{"formula": "TaMnPd6", "sg": "No. 123", "case": "under 10 GPa pressure", "xc": "DFT (PBEsol)", "density of electronic states g(E) within roughly 0.2 eV on either side of the Fermi level [states/eV per atom]": 0.313, "spin polarization around the Fermi energy [%]": 30.91, "polycrystalline shear modulus in the Voigt-Reuss-Hill approximation [GPa]": 108.8, "VRH-averaged elastic modulus E [GPa]": 285.6, "elastic stiffness c11 [GPa]": 350.0, "elastic stiffness c12 [GPa]": 214.0}